Computed values

* GeAsSe (C2/m): EV93 calculated minimum direct band gap 0.933 eV
* KTaN2 (I-42d), oxygen-on-nitrogen substitution, substitution level 1/16: LDA (remark: doubtful: it includes the strain energy of another functional's geometry) substitution energy -1.12 eV